Calculated properties

PbGe3Si2N8 (No. 6), -2.4% uniaxial strain parallel to [010]
functional: PW91
remark: doubtful
harmonic mean of the directional hole effective masses: 3.917 m_0

SbBAs2 (No. 164)
functional: r²SCAN+rVV10
volume: 19.7 Å^3/atom